Calculated properties

According to r²SCAN+rVV10, the etch step (*Ge)Ge(OH)3 + H(g) → *Ge• + GeH(OH)3(g) (H• breaking the last Ge-Ge back bond) on Ge(111) whose top-layer Ge atoms each carry one H (lateral cell area of 1.25 nm²) (remark: this method missed its lab check on barriers; no saddle was found; semilocal DFT tends to lower or remove radicals' barriers) has an activation barrier from the start of the path of 0.00 eV and an overall barrier including desorption (largest rise from any state to a later one) of 0.35 eV.
According to HSE06-D3(BJ)//r²SCAN+rVV10, the reaction O-H* + GeH4 → O-GeH3* + H2 (first ligand exchange) on α-cristobalite SiO2(101) with 4.9 single silanols per nm² (1.63 nm² cell) (remark: r2SCAN+rVV10 missed its lab check on barriers) has an activation energy E$_a$ measured from the adsorbed state of 2.04 eV, a relative energy of the TS (separated reactants = 0) of 1.77 eV, a reverse barrier from the adsorbed products of 2.06 eV and an overall energy barrier including desorption (largest rise from any state to a subsequent one) of 2.04 eV.